DFT results

PBEsol on r²SCAN+rVV10 geometries run on a free-standing (101) film of 5 cation layers cut from tetragonal (P42/nmc) HfO2, indexed on a 3.6 × 3.6 × 5.2 Å cell, in-plane lattice relaxed, with areas as cut, bare (remark: not checked against measurements) finished: ΔE_bulk of the parent phase relative to the m-phase (P21/c) = 134.8 meV per cation
HSE06 on r²SCAN+rVV10 geometries run on a free-standing (110) film of 6 cation layers cut from tetragonal (P42/nmc) Hf0.5Zr0.5O2, indexed on a 3.6 × 3.6 × 5.2 Å cell, Hf and Zr in alternate planes, with 1 NH3 taken up on each face per 26 Å² cell (remark: not checked against measurements) finished: ΔE_bulk of the parent phase relative to the m-phase (P21/c) = 124.8 meV per cation
PBEsol on r²SCAN+rVV10 geometries run on a free-standing (100) film of 6 cation layers cut from non-polar orthorhombic (Pbcn) ZrO2, indexed on a 5.0 × 5.6 × 5.2 Å cell, with 1 H2O taken up on each face per 29 Å² cell (remark: not checked against measurements) finished: ΔE_bulk of the parent phase relative to the m-phase (P21/c) = 159.5 meV per cation